First-principles data

## tetragonal Mn5Ca5O13 (P4/m)
PBEsol+DMFT results
remark: not the ground state
largest screened d-shell local moment in the paramagnetic phase: 3.806 μ_B
maximum short-time (τ = 0) d-shell moment: 3.910 μ_B

## orthorhombic PtSeO4 (Cmcm), on the lattice of NiSeO4
r²SCAN results
average nearest-neighbor distance: 1.856 Å
average Pt-site bond length (6 nearest neighbors): 1.980 Å

## trigonal AlGa2PAs2 (P3m1)
MACE-MPA-0 (machine-learned potential) results
V/N: 22.6 Å3/atom

## SnMoSe4 (I41md)
HSE06 results
remark: doubtful: it includes the strain energy of another functional's geometry
ΔEf: -0.22 eV/atom

## triclinic HgZn5Se6 (P1)
AK13 results
threshold energy for strong absorption (10 per micrometer): 2.553 eV
spectral reflectance at 589 nm: 27.59 %
n(589 nm): 3.205
absorption index k at 589 nm: 0.155
n(193 nm): 2.204
absorption index k at 193 nm: 1.846

## rhombohedral Al2GaB2As5 (R3m)
GGA-PBEsol results
V/N: 19.0 Å3/atom

## orthorhombic Nb3Zr3N4O6 (Amm2)
GGA-PBEsol results
V/N: 13.4 Å3/atom

## orthorhombic SnCaSb2O8 (Cmmm)
MACE-MPA-0 (machine-learned potential) results
V/N: 12.9 Å3/atom

## LiAg2NiO3 (P1)
r²SCAN results
maximum spin magnetic moment on a single atom: 0.740 μ_B

## V4MnRu (P4/mmm), +3% shear strain between [100] and [001]
BLYP results
D(E) averaged from about 0.2 eV below to about 0.2 eV above EF: 0.669 states/eV per atom

## spinel zinc gallium oxide
HSE06 results
a-axis length: 8.352 Å
crystal density: 6.129 g/cm^3
average nearest-neighbor distance: 1.985 Å
min. Zn–1NN distance: 1.981 Å
longest Zn bond length in the first coordination shell: 1.981 Å
measured: a = 8.323 Å (spinel), density = 6.15 g/cm³

## tetragonal LiNa2SbS4 (I-4)
r2SCANh results
calculated direct gap Eg,dir: 3.232 eV

## trigonal MoWTiSe6 (P3m1)
rVV10 results
remark: without LO-TO splitting
highest optical phonon frequency at Γ: 317 cm^-1

## triclinic C10HgMn2O10 (P-1), +1.5% biaxial strain in the (010) plane
HSE06 results
calculated direct gap Eg,dir: 3.739 eV

## Ti2Pt2InSb (I-42d), +2.4% biaxial strain in the (001) plane
PBEsol+DMFT results
largest screened d-shell local moment in the paramagnetic phase: 0.038 μ_B
maximum short-time (τ = 0) d-shell moment: 1.600 μ_B

## hexagonal barium platinate (BaPtO3) (P63/mmc)
GGA-PBEsol results
V/N: 15.0 Å3/atom